Simulation summary

r2SCAN+D3(BJ)-ATM predicts that Al1 Li1 Te2 [Amm2] (remark: doubtful) has an electronic density of states near the Fermi level (within about 0.2 eV) of 0.312 states/eV per atom.
DFT-LDA gives Co1 Ni1 Si4 [P4/mmm] (at 1.5 gigapascals) an electronic density of states near the Fermi level (within about 0.2 eV) of 0.177 states/eV per atom.
GFN1-xTB (tight binding) predicts that TaSi3Ge4 [Amm2] has an electronic density of states near the Fermi level (within about 0.2 eV) of 0.813 states/eV per atom, a Hill-averaged shear modulus GH of 18.70 GPa, a VRH-averaged elastic modulus E of 51.90 GPa, a Hill-averaged Poisson ratio of 0.388, a longitudinal acoustic velocity (polycrystalline average) of 4.486 km s⁻¹ and a transverse sound velocity vt of the polycrystalline aggregate of 1.919 km s⁻¹.
DFT (PBE) predicts that Mo1 Se6 Ta3 [R3] (remark: doubtful: the average over energy may be far from the value at the Fermi level itself, and can even change the other way) has an electronic density of states near the Fermi level (within about 0.2 eV) of 0.615 states/eV per atom.
DFT-LDA predicts that Ge1 Ni1 Pd1 [P-62m] has an electronic density of states near the Fermi level (within about 0.2 eV) of 0.317 states/eV per atom.
optB88-vdW gives Nb2AsP [Imm2] (+5.4% shear strain between [100] and [010]) (remark: doubtful) an electronic density of states near the Fermi level (within about 0.2 eV) of 0.208 states/eV per atom.
DFT (PBE) gives AgNiZn [P-62m] an electronic density of states near the Fermi level (within about 0.2 eV) of 0.427 states/eV per atom.
DFT (PBE) predicts that Cu1 Li1 O6 Ru2 [R32] has an electronic density of states near the Fermi level (within about 0.2 eV) of 0.729 states/eV per atom.